Simulation summary

We ran hybrid DFT (HSE06) on rhombohedral KScO₂ (No. 166) and found that its magnetic moment is 0.00 μB per atom.